Calculated properties

Within r²SCAN, Be₂AsN₃ (space group Cmc2₁, #36) is found to have a calculated least direct gap of 4.47 eV.